| formula | symmetry | system | functional | remark | result |
|---|---|---|---|---|---|
| AlSb | - | sheet, -0.75% uniaxial strain in its plane, at right angles to a shortest lattice vector | LDA (VWN) | - | average DOS within approximately ±0.2 eV of the Fermi level 0.480 states/eV per atom |
| Ge3Si11 | R3m | +1% uniaxial strain along [0001], other dimensions held | GFN1-xTB (tight binding) | - | directional harmonic mean hole mass ⟨1/mh*⟩⁻¹ 0.235 m_e; E_strain 1.059 meV per atom; uniaxial stress σ (positive in tension) 1.495 GPa |
| Fe₂Co₃Ni₃ | Pmmm | - | DFT-PBEsol | - | magnetic moment per atom 1.50 μ_B/atom |
| cadmium selenide | P6₃/mmc | - | DFT-PBE | doubtful: it includes the strain energy of another functional's geometry | total energy per atom referenced to the zinc-blende (B3) structure 169.8 meV per atom |